pristine Ru(0001) compared to a-SiO2 with a surface OH density of 4.1 per nm², initial uptake of RuO4 after the inhibitor 3-hexyne (100 Pa; a layer with a one-molecule gap in each cell wherever it stays), precursor gas at 10 Pa by transition-state theory on optB88-vdW//r²SCAN+rVV10 (no better than guessing on published processes) (remark: r2SCAN+rVV10 missed its lab check on sticking probabilities; first steps on ideal surfaces, not a film's selectivity; one patch of a glass that a learned potential made; the limits are for a further step that takes 1 s or no time; the slab has a lower form; this approach missed its lab check on selectivity; uptake on Ru(0001) may be too high) → lower limit of log10 of the uptake rate on Ru(0001) over that on SiO2 (150 °C) 10.1, lower limit of log10 of the uptake rate on Ru(0001) over that on SiO2 (250 °C) 9.0, lower limit of log10 of the uptake rate on Ru(0001) over that on SiO2 (350 °C) 8.2, upper limit of log10 of the uptake rate on Ru(0001) over that on SiO2 (150 °C) 22.2, upper limit of log10 of the uptake rate on Ru(0001) over that on SiO2 (250 °C) 21.1, upper limit of log10 of the uptake rate on Ru(0001) over that on SiO2 (350 °C) 20.3